Simulation summary

According to r2SCAN-D4/SMD//B3LYP-D4, Ge–H oxidation in Ge(SiH3)3–H (SiGe cluster model) by H2O2(aq) (concerted oxidation with 3 additional explicit waters, etchant concentration 1 mol L⁻¹) (remark: this method missed its lab check; the change with temperature is unreliable; B3LYP-D4 and ωB97M-V disagree, so the saddle may be misplaced; ωB97M-V's barriers for Ge and SiGe are far above those from measured etch rates) has a log₁₀(k_TST/s⁻¹) per bond (80 °C, [etchant] = 1 M) of -1.3.

At the harmonic transition-state theory on optB88-vdW//rev-vdW-DF2 level, the reaction CCHCHCHC* + O* → CCHCHCC* + OH* on Ir(211) (remark: the same calculation in rev-vdW-DF2 missed its lab check on barriers) shows a log10 of the forward rate coefficient in s⁻¹ per surface site at 200 °C, for unit coverages of the reactants of -4.7, a log10 of the forward rate coefficient in s⁻¹ per surface site at 300 °C, for unit coverages of the reactants of -1.4, a log10 of the forward rate coefficient in s⁻¹ per surface site at 400 °C, for unit coverages of the reactants of 0.9 and a log10 of the site-normalized backward rate constant in s⁻¹ at unit coverages, 300 °C of 1.6.

According to r2SCAN on HSE06 geometries, Zn_Si in β-Si3N4 (charge -1, spin 1/2, about Cs symmetry, nucleus: Si with 4 N at 1.65 to 1.77 Å, 3.5 Å from the atom with the most spin, mean of 2 alike) (remark: the isotropic part lacks core polarization) has an isotropic part of the ²⁹Si hyperfine tensor of 4.29 MHz and an A_dip(²⁹Si) (A∥ = A_iso + 2A_dip) of -0.38 MHz.

At the rev-vdW-DF2 level, the decomposition of CH3C(O)CHC(CH2)O* to CH3CCHC(CH2)O* and O* on the Sc/Si-terminated (010) surface of ScSi indexed with c < a < b (remark: the surface itself rearranges) shows a length of the breaking C-O bond in the transition state of 1.96 Å, an absolute value of the transition-state imaginary frequency, frozen slab of 374 1/cm, a transition-state net Bader charge of the adsorbate of -2.52 e and a ΔZPE‡ (forward) of -0.08 eV.

At the PW6B95-D3(BJ)//ωB97X-D3(BJ) level, the reactant complex of the gas-phase reaction MoH2Cp2 + SiF(OSiH3)3 → MoHCp2F + SiH(OSiH3)3 (singlet; second reactant: a molecular model of a fluoride; surface modeled: silica) (remark: not checked against measurements) shows a ΔH_298 with respect to the isolated reactants of -40.0 kJ mol⁻¹.

According to r2SCAN+rVV10, the reaction Si-N + HBr → Si-Br + H-N of one molecule with one Si-N bond in amorphous Si2N2O network (at one 1.73 Å bond picked for a low transition state, with the attacked Si bonded to 1 O and 3 N, and the leaving N to 3 Si at angles of 93° and 156° to the bond, in the product) (remark: a learned potential made the glass; the attacked bond doesn't fully break) has a distance between the attacked Si and the leaving N of 1.94 Å, a Si···Br separation of the attacked centre and the guest molecule's Br of 2.32 Å, a distance d(Br–H) between the molecule's Br and the H being transferred of 3.83 Å and a N···H distance (leaving atom to transferred atom) of 1.03 Å.

At the RPBE level, Mo at a (11-22)[1-100] STGB in hcp Ru (boundary loaded with 1.06 solute atoms per nm²) (remark: the same calculation in r2SCAN missed its lab check) shows a solute segregation energy from its most stable site in bulk Ru to the most favourable segregation site (negative for exothermic segregation) of -0.14 eV.

At the rev-vdW-DF2 level, one I atom replacing one Al atom 5.3 Å under the Al-terminated (110) face of Al3Ta shows a vertical offset of I above the highest atoms of the clean substrate of -5.23 Å, a deviation of the iodine atom from the regular lattice position of 0.11 Å, a closest iodine–tantalum contact distance of 2.82 Å, a closest iodine–aluminum contact distance of 2.84 Å, a Bader charge on I of -1.00 e and a Δr_max (host atoms) of 0.30 Å.

At the r2SCAN+rVV10 level, the reaction Al-O + HBr → Al-Br + H-O of one molecule with one Al-O bond in amorphous Al2O3 network (at one 1.91 Å bond picked as typical, with the attacked Al bonded to 5 O, and the leaving O to 4 Al at angles of 91°, 92° and 156° to the bond, in the product) (remark: a learned potential made the glass; other bonds change too; the molecule falls apart with no barrier; the attacked bond doesn't fully break) shows an atoms-in-molecules (AIM) charge on the Al undergoing attack of 2.48 e, a Bader charge on the leaving O atom of -1.55 e, a net Bader charge on the reacting molecule's Br of -0.75 e and a Bader charge on the transferred H atom of 0.60 e.

At the PBEsol ΔSCF on r2SCAN geometries level, an O atom (bonded to 3 Hf at 1.99 to 2.11 Å; 3.3 Å into the monoclinic HfO2(001) from the electrode's outer plane) in a stack of TiN(111)/m-HfO2(001)/TiN(111) stack (remark: atoms' shifts narrowly missed their lab check; one small model of the interface; the shift's zero is unsure by a few tenths of an eV) shows an O 1s CLS vs. mean BE in m-HfO2(001) at 3–5.5 Å from the metal of -0.19 eV, an initial-state term of the O 1s XPS chemical shift, measured from the mean peak position in monoclinic HfO2(001) at a distance of 3 to 5.5 Å from the metal of -0.21 eV and a core-hole screening contribution to the O 1s binding-energy shift, referenced to the mean line in monoclinic HfO2(001) between 3 and 5.5 Å from the metal of 0.02 eV.

According to HSE06 on r2SCAN geometries, an O atom (bonded to 1 In and 3 Zn; 2.96 Å from the defect) at an O vacancy holding two H (charge +2; as one H on metal and a hydroxyl; the missing O was bonded to 2 In and 2 Zn; nearest metals Zn at 2.0 Å, In at 2.1 Å, In at 2.6 Å, Zn at 3.0 Å and Zn at 3.0 Å) in amorphous In-Zn oxide (In:Zn = 1:2) (remark: such values missed their lab check; a learned potential made the glass) has a nuclear quadrupole coupling constant C_Q of ¹⁷O of -2.19 MHz.

At the hybrid DFT (HSE06) level, the boron–vacancy pair moving on the lanthanum sublattice in hexagonal La2O3 (P-3m1, No. 164) (path: the lowest for long-range travel within one plane, charge -3) (remark: a rival form or path lies close; not checked against measurements) shows a migration volume (positive if pressure raises the barrier) of -1.6 Å3, a strain derivative of the migration barrier for biaxial strain in the (001) plane (tensile positive) of 222 meV/%, a min. dE_m/dε over orientations (uniaxial stress ∥ [100], tensile ε > 0) of 26 meV/% and a highest change in migration barrier per unit tensile strain over all orientations, uniaxial stress along [100] of 61 meV/%.